DFT results

gas-phase reaction Hf(CH3O)3Cp + C6H5OH → Hf(OC6H5)(CH3O)3 + CpH, second reactant: a molecular model of a phenolic hydroxyl; surface modeled: an oxidised carbon mask, or a resist by transition-state theory with Eckart tunneling on r2SCAN-D4//ωB97X-D3(BJ) (remark: not checked against measurements; part of the path wasn't followed, so the barrier may be higher) => log10 of the rate constant in cm³ molecule⁻¹ s⁻¹ (100 °C, high-pressure limit) -20.7, log10 of the rate constant in cm³ molecule⁻¹ s⁻¹ (200 °C, high-pressure limit) -19.8, log10 of the rate constant in cm³ molecule⁻¹ s⁻¹ (300 °C, high-pressure limit) -19.2, log10 of the rate constant in cm³ molecule⁻¹ s⁻¹ (400 °C, high-pressure limit) -18.7
the gas-phase abstraction Ni(tmeda)Cl2 + H → Ni(tmeda)Cl + HCl, tmeda: tetramethylethylenediamine by transition-state theory with Eckart tunneling on ωB97M-V//ωB97X-D3(BJ) (remark: not checked against measurements; in ωB97M-V at 300 °C it's limited by collisions, so only an upper bound; overstated, as the saddle lies below the reactants) => log10 of the rate constant in cm³ molecule⁻¹ s⁻¹ (100 °C, high-pressure limit) -8.7, log10 of the rate constant in cm³ molecule⁻¹ s⁻¹ (200 °C, high-pressure limit) -8.6, log10 of the rate constant in cm³ molecule⁻¹ s⁻¹ (300 °C, high-pressure limit) -8.6, log10 of the rate constant in cm³ molecule⁻¹ s⁻¹ (400 °C, high-pressure limit) -8.5
the gas-phase oxidative addition Rh(CH2CHCH2)(CO) + NH3 → RhH(CH2CHCH2)(NH2)(CO) by transition-state theory with Eckart tunneling on r2SCAN-D4//ωB97X-D3(BJ) (remark: the same calculation in ωB97M-V missed its lab check on rates; may be far slower at low pressure; the pair may be trapped as a complex) => log10 of the rate constant in cm³ molecule⁻¹ s⁻¹ (100 °C, high-pressure limit) -14.2, log10 of the rate constant in cm³ molecule⁻¹ s⁻¹ (200 °C, high-pressure limit) -14.1, log10 of the rate constant in cm³ molecule⁻¹ s⁻¹ (300 °C, high-pressure limit) -14.0, log10 of the rate constant in cm³ molecule⁻¹ s⁻¹ (400 °C, high-pressure limit) -13.9
vapor-phase conversion of TiI4 to Ti(CH3CH(CH3)O)I3 by protonolysis with CH3CH(CH3)OH (byproduct HI) by transition-state theory with Eckart tunneling on r2SCAN-D4//ωB97X-D3(BJ) (remark: the same calculation in ωB97M-V missed its lab check on rates) => log10 of the rate constant in cm³ molecule⁻¹ s⁻¹ (100 °C, high-pressure limit) -15.6, log10 of the rate constant in cm³ molecule⁻¹ s⁻¹ (200 °C, high-pressure limit) -15.5, log10 of the rate constant in cm³ molecule⁻¹ s⁻¹ (300 °C, high-pressure limit) -15.3, log10 of the rate constant in cm³ molecule⁻¹ s⁻¹ (400 °C, high-pressure limit) -15.2